Computed values

CdSnSe2 (space group Pmmn, no. 59) (on the lattice of SnZnSe2) was studied in rVV10, where its reflectance at 589 nm equals 51.59 %, its refractive index at 589 nm equals 4.334, its refractive index at 193 nm equals 1.214 and its extinction coefficient at 193 nm equals 1.831.